Computed values

At the r2SCAN molecular dynamics level, a recoiling N atom in Si3N4 (β-Si3N4 structure, off the threefold axes, bonded to 3 Si, 182-atom cell at 0 K, kicked along [0.1 -0.05 -0.05 1], 38° from pointing at a bonded neighbour, on a line that passes 1.1 Å from the Si atom 1.4 Å ahead, one trajectory after a recoil of 20.6 eV) shows a displacement of the primary knock-on atom from its lattice site at 27.45 fs of 2.26 Å, a displacement of the primary knock-on atom from its lattice site at 40.28 fs of 2.44 Å, a displacement of the primary knock-on atom from its lattice site at 57.82 fs of 2.61 Å, a displacement of the primary knock-on atom from its lattice site at 89.27 fs of 2.97 Å, a displacement of the primary knock-on atom from its lattice site at 131.37 fs of 3.46 Å and a displacement of the primary knock-on atom from its lattice site at 194.53 fs of 3.90 Å.